DFT results

1. reduced-density amorphous InGaZnO4 (ρ = 5.53 g cm⁻³), In atom (neighbours O at 2.08, 2.10 and 2.24 Å; H at 1.68 Å; nearest metal In at 3.37 Å; 1.68 Å from the defect) at an O vacancy with one H 2.4 Å away (charge 0; as H on metal; the missing O was bonded to 2 In and 1 Zn; the metals nearest to the vacant site are In at 1.9 Å, In at 2.3 Å, Zn at 2.4 Å, In at 3.2 Å and Zn at 3.3 Å): LAK on r2SCAN geometries (remark: a learned potential made the glass; this form is never the stable one in HSE06) s-like net spin within the atom's PAW radius -0.008 electrons, n_p↑ − n_p↓ within the atomic PAW sphere -0.001 electrons, d contribution to the atomic spin moment inside the PAW sphere 0.007 electrons